PdV$_2$Se$_4$S$_2$ (C2/m, #12) / r2SCAN+rVV10 (remark: metallic, and in good metals electrons carry most of the heat) / Pugh's ductility index (B/G) 1.99 / longitudinal wave speed c$_L$ 3.66 km/s / transverse wave speed c$_T$ 2.01 km/s / average elastic wave velocity v$_m$ 2.24 km/s / θ$_{Debye}$ 249 K / minimal lattice thermal conductivity (k$_{min}$) 0.59 W m-1 K-1
Rb$_2$KMg$_3$H$_9$ (R$\bar{3}$m, #166) / r²SCAN / in-plane (ab) hole effective mass 1.3 mₑ / c-axis hole effective mass 0.88 mₑ
Ba2Sr4Bi3O2 (I4/mmm) / r2SCAN+rVV10 / lightness in the CIE L*a*b* color space 55 / CIE a* -3 / b* value -11 / chroma C* 11
TiFeAl$_2$ (P4/mmm, #123) / r²SCAN / avg. spin mag. moment per Fe (own + induced) 2.31 μB
Sr$_2$Co$_2$O$_5$ (P4/mmm, #123) / r2SCAN+U / E$_{form}$ -2.08 eV/atom
K$_3$Pu$_2$HfSe$_6$ (C2/m, #12) / r2SCAN+rVV10 / J$_s$ 0.38 T / Fermi-level spin polarization 100 %
NiPd$_4$Al$_5$ (P4/mmm, #123) / r²SCAN / calculated band-gap energy 0.00 eV
BaSrGdSbO$_6$ (P$\bar{1}$, #2) / r²SCAN / m$_e$* 0.50 mₑ
Mg$_6$AgAu$_5$ (Cmmm, #65) / r²SCAN / electronic DOS at the Fermi energy 0.26 per eV per atom
La4AgZn3 (P4/mmm) / r²SCAN / average Bader volume of La 25.6 Å³ / average Bader volume of Ag 30.3 Å³ / average Bader volume of Zn 27.1 Å³
ScCuSn (F$\bar{4}$3m, #216) / r²SCAN / shortest Cu–Sn bond length 2.68 Å / shortest Sc–Cu bond length 2.68 Å
La$_2$Ni$_9$Sb (Cmmm, #65) / r²SCAN / local magnetic moment on La -0.03 μB
PdAuZnAl (P4mm, #99) / r²SCAN / magnitude of C$_Q$(Zn) 0.335 MHz / highest zero-field quadrupole resonance frequency of the Zn nuclei 0.100 MHz / electric field gradient (EFG) V$_{zz}$ at aluminum nuclei 0.13 ×10²¹ V/m² / EFG asymmetry (Al) 0.00 / magnitude of C$_Q$(Al) 0.447 MHz / highest zero-field quadrupole resonance frequency of the Al nuclei 0.134 MHz
Cs$_2$TlV$_3$F$_{12}$ (P$\bar{1}$, #2) / r2SCAN+U / mean atomic volume 17.2 A^3/atom
Sc$_2$VCo$_3$ (R$\bar{3}$m, #166) / r²SCAN / magnetization M 0.00 μB per atom
FrAmTe$_4$ (P4/nbm, #125) / r2SCAN+rVV10 / nearest-neighbour spacing d(Te–Te) 2.79 Å / shortest Am–Te bond length 3.27 Å / shortest Fr–Te bond length 3.98 Å
Y$_5$PdTe$_4$ (I4/m, #87) / r2SCAN+rVV10 / stiffness matrix element C$_{11}$ 115 GPa / stiffness matrix element C$_{12}$ 37.5 GPa / stiffness matrix element C$_{13}$ 21.9 GPa / stiffness matrix element C$_{33}$ 151 GPa / stiffness matrix element C$_{44}$ 19.7 GPa / stiffness matrix element C$_{66}$ 31.2 GPa
Ta$_7$Nb$_5$ (Immm, #71) / r²SCAN / interband contribution to ε$_2$ at 0.5 eV 17 / interband contribution to ε$_2$ at 0.75 eV 7.4 / interband contribution to ε$_2$ at 1 eV 7.1 / interband contribution to ε$_2$ at 1.25 eV 8.6 / interband contribution to ε$_2$ at 1.5 eV 8.7 / interband contribution to ε$_2$ at 2 eV 8.7
TiMnRh$_4$Zn$_2$ (P4/mmm, #123) / r²SCAN / highest spin moment in any atom-centred sphere 3.82 μB
BaPtP (P$\bar{6}$m2, #187) / r²SCAN / Ba 5d contribution to N(E$_F$) in states per eV per Ba atom 0.23 / Pt 5d contribution to N(E$_F$) in states per eV per Pt atom 0.45 / P 3p contribution to N(E$_F$) in states per eV per P atom 0.54
Y$_4$In (C2/m, #12) / r²SCAN / J$_s$ 0.084 T / Fermi-level spin polarization 47 %
TlLu(SeO4)2 (P-3m1) / r2SCAN + spin-orbit coupling / spin splitting ΔE$_{VB}$ 0.00 meV / valence-band spin-splitting strength α$_v$ 0.00 eV Å / spin splitting Δ$_{CB}$ 0.00 meV / conduction-band spin-splitting constant α 0.00 eV Å
CeMn2SnO6 (R3) / r2SCAN+U / in-plane (ab) hole effective mass 7.3 mₑ / c-axis hole effective mass 8.2 mₑ
K$_6$AgSn$_2$ (R$\bar{3}$m, #166) / HSE / calculated band-gap energy 0.00 eV